DFT results

Within r²SCAN, MgHfO3 [R-3, No. 148] is found to have a volume per atom of 11 Å^3/atom. Within r²SCAN, a (01-13) slab of LiAuGa2O4 [P-3m1, No. 164] is found to have a specific surface energy of 1.0 J/m2. Within HSE, Na3VCl6 [C2, No. 5] (remark: the magnetic order is undecided) is found to have a maximum local magnetic moment of 1.76 μB, a J_s of 0.09 T and a magnetic energy difference ΔE = E_other − E_FM (lowest-energy other order) of 0.0 meV per magnetic atom. BaO2 [Pa-3, No. 205] was studied in r²SCAN+rVV10, where its magnetic moment per atom equals 0.0 μ_B/atom. BaAg3Sb2 [C2/m, No. 12] was studied in r²SCAN+rVV10, where its ΔE_f equals -0.5 eV per atom. Within r²SCAN+rVV10, CeTi2O6 [C2/m, No. 12] is found to have a bulk elastic modulus of 159 GPa. CdZn19Sn20N40 [P1, No. 1] was studied in HSE, where its theoretical energy gap equals 1.4 eV. BaHf2N3 [P6_3/mmc, No. 194] was studied in r²SCAN, where its volume per atom equals 14 Å^3/atom.